DFT results

Compound & Symmetry & System & Theory & Remark & Solution energy of Ca under Ti-rich conditions, relative to bulk Ca [eV] & Solution energy of Ca under Si-rich conditions, relative to bulk Ca [eV] \\
\hline
TiSi2 & Fddd & Ca on Ti's site, rich limits set by the pure elements or spontaneous vacancies, ignoring other compounds & optB86b-vdW on r2SCAN geometries & not checked against measurements & 3.26 & 1.61 \\